Ti₅In₂ (C2/m), Tl on the In site, on 1 of 8 sublattice sites / r²SCAN / substitutional energy 0.58 eV
MgMoN₂ (P6₃/mmc), Zr on the Mo site, on 1 of 8 sublattice sites / MACE-MPA-0 (machine-learned potential) / substitutional energy -1.42 eV
MgZrRh (P4/nmm), Ag on the Mg site, on 1 of 18 sublattice sites / r2SCAN+SOC (remark: doubtful: it includes the strain energy of another functional's geometry) / substitutional energy 0.50 eV
AgCuAsO₄ (I4̄), Pb on the Ag site, on 1 of 4 sublattice sites / GGA-PBEsol / substitutional energy -1.76 eV